Computed values

- TaMoS4 [Pmma], two-dimensional crystal, 2-layer: vdW-DF-cx density of states within about 0.2 eV of the Fermi level 0.469 states/eV per atom
- BaMnRuP2 [I-4m2], (100) face, film 3.9 angstroms in thickness: rMS-RPBEl density of states within about 0.2 eV of the Fermi level 0.528 states/eV per atom, spin polarisation near the Fermi level 24.84 %, largest spin moment on one atom 3.489 μB
- Fe3Ga2 [R-3m], (11-20) surface, 4.0 Å film: PBEsol+SOC density of states within about 0.2 eV of the Fermi level 0.901 states/eV per atom, largest spin moment on one atom 2.540 μB, largest orbital moment on one atom, in size 0.082 μB
- MgB [R-3m], (11-20) face, film 4.7 angstroms in thickness: GGA-PBEsol (remark: doubtful) density of states within about 0.2 eV of the Fermi level 0.465 states/eV per atom